First-principles data

1. Ba2LaO6Sb (Fm-3m, no. 225): r²SCAN (remark: has imaginary modes; without LO-TO splitting) highest zone-center phonon 750 cm-1
2. BaLa2O7Sc2 (P42/mnm, no. 136), for T = 600 K: r²SCAN lattice thermal conductivity 2.1 W/(m K), isotopically pure lattice thermal conductivity 2.1 W/(m K), lattice thermal conductivity in 100 nm grains 1.8 W/(m K), lattice thermal diffusivity 0.78 mm²/s, isochoric heat capacity 2.70 MJ/(m³ K), heat capacity weighted anharmonic linewidth percent of frequency 7.0
3. Ca2I6Sn (P-31m, no. 162), for T = 300 K: r2SCAN+rVV10 lattice thermal conductivity 0.96 W/(m K), isotopically pure lattice thermal conductivity 0.97 W/(m K), lattice thermal conductivity in 100 nm grains 0.79 W/(m K), lattice thermal diffusivity 0.96 mm²/s, isochoric heat capacity 1.00 MJ/(m³ K), heat capacity weighted anharmonic linewidth percent of frequency 2.8
4. BiSe2 (C2/m), holes: r2SCAN+SOC (remark: The undoped crystal's own electrons and holes change the coefficient by 10 μV/K or more up to 10¹⁸ per cm³ at 600 K and up to 10¹⁹ at 900 K, and the second set's often at heavier doping and lower temperature too. Those values hang on the gap, and on giving electrons and holes the same relaxation time. r2SCAN usually makes a gap too narrow. HSE06 gives these bands a gap of 0.70 eV) highest power factor over relaxation time (with a coefficient of at least 100 microvolt per K, 300 K) 8.7 ×10¹⁰ W/(m K² s)
5. AgAs2Ga3Se2 (P-4m2, no. 115), p-type transport: HSE06+SOC Seebeck coefficient at 900 K (doping 1e+18 per cm³) 602 μV/K, Seebeck coefficient at 900 K (doping 1e+19 per cm³) 476 μV/K, Seebeck coefficient at 900 K (doping 1e+20 per cm³) 286 μV/K, Seebeck coefficient at 900 K (doping 1e+21 per cm³) 124 μV/K
6. BiCa4OSb (I4mm, no. 107), p-type transport: HSE06+SOC Seebeck coefficient at 600 K (doping 1e+18 per cm³) 484 μV/K, Seebeck coefficient at 600 K (doping 1e+19 per cm³) 293 μV/K, Seebeck coefficient at 600 K (doping 1e+20 per cm³) 135 μV/K
7. BaCdFSb (P4/nmm, no. 129): r2SCAN+rVV10 nearest neighbours (Ba–F) 2.67 Å, nearest neighbours (Cd–Sb) 2.93 Å
8. B9MgN (R-3m, no. 166): r²SCAN energy above hull 0.0 meV/atom, cohesive energy 6.09 eV/atom, density 2.60 g/cm³ [observed: density = 2.57 g/cm³ (trigonal, X-ray density from lattice parameters)]